DFT results

We ran r2SCAN on corundum-type In₂O₃ and found that its band gap's slope at 300 K (by thermal expansion) is -0.17 meV/K, its band gap's zero point shift (by thermal expansion) is -53 meV and its band gap's shift at 300 K (by thermal expansion) is -80 meV.